optB88-vdW predicts that tetragonal Ag₂SrSi₂ (I4/mmm) (+1% biaxial strain in the (001) plane) has a density of states within about 0.2 eV of the Fermi energy of 0.309 states/eV per atom, an E_strain of 1.287 meV atom⁻¹ and an average in-plane stress (σ_xx + σ_yy)/2 (tensile > 0) of 1.019 GPa.
DFT-r2SCAN predicts that tetragonal AlCuTi₄ (P4/mmm) (-0.75% biaxial strain in the (110) plane) has a density of states within about 0.2 eV of the Fermi energy of 0.802 states/eV per atom, an E_strain of 1.135 meV atom⁻¹ and an average in-plane stress (σ_xx + σ_yy)/2 (tensile > 0) of -1.350 GPa.
HSE06+D3(BJ) predicts that monoclinic C₆FI₂N₃O₆ (C2) has a calculated band gap E_g of 2.78 eV.
DFT-r2SCAN gives cubic Au₃Ge (Pm-3m) (remark: without LO-TO splitting) a maximum zone-center phonon frequency (no LO-TO splitting) of 117 cm⁻¹.
PBEsol+DMFT gives tetragonal GaCr₂ (I4/mcm) a largest screened d-shell local moment in the paramagnetic phase of 0.443 μ_B, a maximum instantaneous local moment of a d shell of 2.046 μ_B and a mass enhancement m*/m of 1.484.
BEEF-vdW predicts that tetragonal Bi₂NiO₆ (P4₂/mnm) (no spin) (remark: doubtful: it includes the strain energy of another functional's geometry) has an energy with respect to the ferromagnetically initialized state of 65.74 meV per Ni atom.
PET-OMat-S (machine-learned potential) gives rhombohedral SnIn₂MnO₆ (R3) (+3% biaxial strain in the (10-10) plane, other dimensions held) an E_strain of 20.78 meV atom⁻¹ and an average in-plane stress (σ_xx + σ_yy)/2 (tensile > 0) of 8.033 GPa.
DFT-PBEsol gives rhombohedral ZnCN₂ (zinc cyanamide) (R-3m) an E_f of -0.03 eV atom⁻¹.
DFT (LDA) predicts that trigonal Cr₃TiHf₂C₂ (P3m1) (remark: doubtful: the smearing may have much effect on the result) has a net magnetization of 0.00 μB per atom.
PET-OMat-S (machine-learned potential) predicts that monoclinic CoTiB₂ (P2₁/c) (remark: without LO-TO splitting) has a maximum zone-center phonon frequency (no LO-TO splitting) of 958 cm⁻¹.
DFT-HSE06 gives monoclinic ZrMgK₂Se₃S (C2/m) (C2/m order with 44% unlike pairs) a calculated density of 3.767 g/cm^3, an average nearest-neighbor distance of 2.782 Å, an a of 13.70 Å, a lattice constant b of 7.936 Å, a cell length c of 8.773 Å and a β (conventional cell) of 121.2 °.
DFT-HSE06 predicts that monoclinic Ag₂Rb₅KBr₄ (C2/m) has an average electron effective mass of 0.62 m_e.
HISS gives monoclinic Pt₃NiSrS₅O₃ (Cm) a calculated band gap E_g of 1.81 eV.
SCAN+rVV10 gives cubic NiIr₇ (Fm-3m) a calculated band gap E_g of 0.00 eV.
r²SCAN+SOC gives HfPd2In (P4/mmm) (-0.75% uniaxial strain along [100]) a mean atomic volume of 18.0 Å³/atom.
PET-OMat-S (machine-learned potential) predicts that Ga5NAs3Sb (R3m) has a C44 of 28.05 GPa, a Poisson's ratio (Hill) of 0.366 and a H_V (empirical estimate) of 2.607 GPa.
DFT-r2SCAN predicts that Ca3BiO6 (R-3) has a mean atomic volume of 14.8 Å³/atom.
LAK predicts that trigonal Ta₂Sn₂SSe₇ (P3m1) (+1.6% biaxial strain in the (0001) plane) has a density of states within about 0.4 eV of the Fermi energy of 0.349 states/eV per atom.
mBEEF gives orthorhombic Co₅Ru₃ (Cmmm) (remark: doubtful: it includes the strain energy of another functional's geometry) an E_f of 0.15 eV atom⁻¹.
vdW-DF2 gives C15H15N3O2 (P-1) (at 1 GPa) a calculated band gap E_g of 1.32 eV.
PET-OMat-S (machine-learned potential) gives trigonal InB₅PSb₅ (P3m1) an E_f of 0.32 eV atom⁻¹.
MS0 predicts that trigonal Zn₃PbSSe₃ (P3m1) has an average electron effective mass of 0.83 m_e.
DFT (LDA) gives monoclinic HfPbK₂Se₄ (P2/m) a mean atomic volume of 27.1 Å³/atom.
rev-vdW-DF2 predicts that PtSi2O4 (P21/c) (-3% uniaxial strain along [100]) has an E_strain of 9.607 meV atom⁻¹ and a uniaxial stress (+ tensile, − compressive) of -9.447 GPa.